r2SCAN+rVV10 gives the reaction W-O + HCl → W-Cl + H-O of one molecule with one W-O bond in amorphous WO3 network (at one 1.7 Å bond picked for a low transition state, with the attacked W bonded to 5 O, and the leaving O to 1 W, in the product) (remark: a learned potential made the glass; other bonds change too; its cells are open ones, with large voids; the attacked bond doesn't fully break) a r(W_attacked–O_leaving) of 1.86 Å, a W–Cl_mol distance at the attacked W of 2.57 Å, a Cl–H distance (Cl from the molecule, H the transferred atom) of 2.86 Å and an internuclear distance r from the migrating H to the leaving-group O of 0.97 Å.